DFT results

When Hf on Ge's site next to a vacancy of Ge in α-quartz GeO2 [P3121] (charge 0, atom: O with 2 O at 1.41 to 1.50 Å and 1 Hf at 2.74 Å, part of the defect) is calculated with PBEsol ΔSCF on r²SCAN geometries (remark: such values missed their lab check; less sure, as charge may have moved towards the hole), the O 1s core-electron binding energy shift (ΔCEBE) relative to the pristine lattice is 3.60 eV.